DFT results

Formula, Case, Functional, Remark, Result
"thermal ALD of Al3Sc on Al/Sc-terminated Al3Sc(111) from Sc(Me-amd)3, then Al(N(CH3)2)3, then H2", "doses: 10 Pa for 2 s then 100 Pa for 10 s then 100 Pa for 10 s, with 5 s purges, Me-amd: N,N'-dimethylacetamidinate", a mean-field microkinetic model on r²SCAN+rVV10//rev-vdW-DF2 (worse than guessing on published processes), "this model missed its lab check; the precursor already loosens a ligand as it lands; the model has no sink for the precursor's carbon, so any that stays limits growth; saturation is unsure, as dense layers rebuild the surface; no growth of Al3Sc, with solid ScN favoured; that may be false, as this functional puts deposition too far uphill", net Al growth per cycle (100 °C) 0.00 atoms/nm²; net Sc growth per cycle (100 °C) 0.00 atoms/nm²
"thermal ALD of Al3Ta on Al-terminated Al3Ta(110) from TaCp(CO)4, then Al(N(CH3)2)3, then H2", "doses: 10 Pa for 2 s then 100 Pa for 10 s then 100 Pa for 10 s, with 5 s purges", a mean-field microkinetic model on rev-vdW-DF2 (worse than guessing on published processes), "this model missed its lab check; the model has no sink for the precursor's carbon, so any that stays limits growth; no growth of Al3Ta, with solid C favoured; that may be false, as this functional puts deposition too far uphill; not yet steady", net Al growth per cycle (400 °C) 0.095 atoms/nm²; net Ta growth per cycle (400 °C) 0.00 atoms/nm²
"thermal ALD of RuAl on Al-terminated RuAl(100) from Ru(Me-amd)2(CO)2, then Al(CH3)3", "doses: 10 Pa for 2 s then 100 Pa for 10 s, with 5 s purges, Me-amd: N,N'-dimethylacetamidinate", a mean-field microkinetic model on r²SCAN+rVV10//rev-vdW-DF2 (worse than guessing on published processes), "this model missed its lab check; depends on steps whose barriers are unknown; growth from the precursor alone may be false; the precursor already loosens a ligand as it lands; the model has no sink for the precursor's carbon, so any that stays limits growth; no growth of RuAl, with solid C favoured; that may be false, as this functional puts deposition too far uphill", net Al growth per cycle (100 °C) 0.00 atoms/nm²; net Ru growth per cycle (100 °C) 0.00 atoms/nm²